Q: What does DFT-r2SCAN give for BiOF (bismuthyl fluoride) (Pnma)?
A: The elastic constant (C44) is 24.9 GPa, the elastic constant (C55) is 21.7 GPa and the elastic constant (C66) is 33.1 GPa.

Q: What does r2SCAN+U give for V₂OF₄ (C2/c)?
A: The elastic constant (C11) is 234 GPa, the elastic constant (C12) is 65.0 GPa, the elastic constant (C13) is 56.0 GPa, the elastic constant (C22) is 113 GPa, the elastic constant (C23) is 63.5 GPa and the elastic constant (C33) is 112 GPa.

Task: estimate the r2SCAN+rVV10 result for SrTeS₃ (Pna2₁).
Answer: elastic constant (C44) 8.7 GPa, elastic constant (C55) 14.3 GPa and elastic constant (C66) 22.9 GPa

Task: estimate the DFT-r2SCAN result for intermetallic Sc₂ZnGa₃ (P3m1).
Answer: elastic constant (C11) 189 GPa, elastic constant (C12) 58.1 GPa, elastic constant (C13) 47.0 GPa, elastic constant (C33) 143 GPa, elastic constant (C44) 80.4 GPa and elastic constant (C14) 2.5 GPa